DFT results

Within r2SCAN+rVV10, As4Te3 (space group R-3m) is found to have an imaginary part of the dielectric constant due to interband transitions at 3 eV of 14 and an imaginary part of the dielectric constant due to interband transitions at 5 eV of 3.5.